trigonal Nb2C (niobium subcarbide) (space group P-3m1, no. 164), ε_[11-20] = +1.5%, uniaxial by DFT (PBE) -> mean transverse strain -0.588 %
rhombohedral InGa4P4Sb (space group R3m, no. 160), ε_[0001] = -1%, uniaxial by DFT (PBEsol) -> mean transverse strain 0.211 %
Cu2ZnSnSe4 (space group I-42m), -1% uniaxial strain along [001] by DFT (PBEsol) -> mean transverse strain 0.403 %
hexagonal Bi2GaInS6 (space group P-6m2, no. 187), ε_[0001] = +1.5%, uniaxial by DFT (PBEsol) -> mean transverse strain -0.550 %
trigonal HfZr2S3Se3 (space group P3m1, no. 156), ε_[11-20] = -3%, uniaxial by r²SCAN+D3(BJ) -> mean transverse strain 0.544 %
tetragonal Ti2GaAl (space group P4/mmm, no. 123), ε_[110] = +4.5%, uniaxial by DFT (PBE) -> mean transverse strain -1.288 %
8H-zinc sulphide, ε_[0001] = +1%, uniaxial by r2SCAN meta-GGA -> mean transverse strain -0.250 %
rhombohedral Cr2O3 (chromium(III) oxide) (space group R-3c, no. 167), ε_[11-20] = +0.75%, uniaxial by DFT (PBEsol) -> mean transverse strain -0.236 %
rhombohedral CaGa2As2 (space group R-3m, no. 166), ε_[11-20] = +1%, uniaxial by DFT (PBE) -> mean transverse strain -0.229 %
tetragonal ScCu2PS2 (space group I4/mmm, no. 139), ε_[100] = -3%, uniaxial by DFT (PBEsol) (remark: doubtful) -> mean transverse strain 0.961 %
trigonal Li2F (space group P-3m1, no. 164), ε_[11-20] = +1.6%, uniaxial by DFT (PBEsol) -> mean transverse strain -0.253 %
tetragonal MnFeCo3Ni3 (space group P4mm, no. 99), ε_[110] = -1%, uniaxial by DFT (PBEsol) -> mean transverse strain 0.235 %